Task: estimate the r2SCAN molecular dynamics result for the recoil ejection of OH from the surface of rearranged form of amorphous SiO2 with OH (1.45 nm² cell, 0 K, one simulation of a 7.304 eV kick along the outward normal to the whole OH unit, which is anchored by 1 O-Si bond and whose O sits 0.31 Å below the top atom) (remark: a learned potential made the glass).
Answer: rise of the OH (at 6.19 fs) 0.53 Å, rise of the OH (at 13.68 fs) 1.05 Å, rise of the OH (at 22.63 fs) 1.51 Å, rise of the OH (at 36.13 fs) 2.01 Å and rise of the OH (at 54.13 fs) 2.52 Å